Computed values

DFT-LDA run on strontium zirconium tin oxide (Sr3Zr2SnO9) (P4/mmm) finished: computed minimum direct energy gap = 3.203 eV